First-principles data

Ta2B2As in R-3m, No. 166 was studied in vdW-DF3-opt2, where its formation energy from the elements equals -0.52 eV/atom.

Ba4Bi2Cd2O12 in Amm2, No. 38 was studied in r²SCAN+rVV10, where its formation energy from the elements equals -1.86 eV/atom.

Within r2SCAN, ReTi2Zr6 in C2/m, No. 12 is found to have a formation energy from the elements of -0.07 eV/atom.

Within r²SCAN+U, VGa2Cu3O6 in C2/m, No. 12 is found to have a formation energy from the elements of -1.67 eV/atom.

Within rev-vdW-DF2, GaSbSeS2 in Cmc21, No. 36 is found to have a formation energy from the elements of -0.44 eV/atom.

cubic mercury(II) telluride in F-43m, No. 216 was studied in r²SCAN+rVV10, where its formation energy from the elements equals -0.17 eV/atom. In experiments on it, the formation enthalpy is -7.6 kcal/mol, or -0.165 eV/atom (298 K).

Be24Ba8O31 in C2, No. 5 was studied in r2SCAN, where its formation energy from the elements equals -2.87 eV/atom.

Within r²SCAN+rVV10, PbCa3S4 in I4/mmm, No. 139 is found to have a formation energy from the elements of -2.02 eV/atom.